DFT results

crystal & symmetry & functional & remark & net magnetization [μB/atom] \\
\hline
Li8CuTa7O24 & P1 & r²SCAN & the magnetic order is undecided & 0.05 \\
Al₂FeZr₆ & P6̄2m & r²SCAN+rVV10 & - & 0.00 \\
Al₈As₇P & F4̄3m & HSE & - & 0.00 \\
Al₃Cu₇La₂ & P2/m & r²SCAN & - & 0.00 \\